With rVV10, we obtain for InGeCrF6 in P3 (+1.5% uniaxial strain along [11-20]) (remark: doubtful) a cell length c of 5.188 Å, a distance from germanium to the closest atom in its first coordination shell of 2.026 Å and a distance from germanium to the furthest atom in its first coordination sphere of 2.039 Å. With WC, we obtain for ordered Cd0.5Zn0.5S0.75Se0.25 in Cmm2, #35 (uniaxial strain ∥ [010]: +3.6%) a computed direct band gap of 1.019 eV. Calculations on Te2Se in R3m, #160 ((0001) biaxial strain, ε = -1.2%) with MN15 yield a computed direct band gap of 2.001 eV. With EAM (force field), we obtain for PtAg3 in Pm-3m (+3% uniaxial strain along [111], other dimensions held) (remark: without LO-TO splitting) a maximum zone-center phonon frequency (no LO-TO splitting) of 187 cm-1. Calculations on NbSiC2 in P63mc, #186 with SCAN yield a cell volume per atom of 12 Å^3/atom. With SevenNet-0 (machine-learned potential), we obtain for Co3Al2Si in P4/mmm, #123 a K0 of 195 GPa. With DFT (PBEsol), we obtain for B2NP in R3m, #160 a K0 of 222 GPa. With DFT (r2SCAN), we obtain for ordered In0.8Ga0.2Sb in Imm2, #44 a cell volume per atom of 34 Å^3/atom.